Calculated properties

| Formula | Case | Functional | Remark | Mixing enthalpy ΔH$_{mix}$ with respect to Hf$_2$SnS$_6$ and Hf$_2$SnO$_6$ in the same 2D structure [meV per atom] |
|---|---|---|---|---|
| Hf$_2$SnS$_5$O | two-dimensional (2D) nanosheet | RPBE | doubtful: it includes the strain energy of another functional's geometry | 40.49 |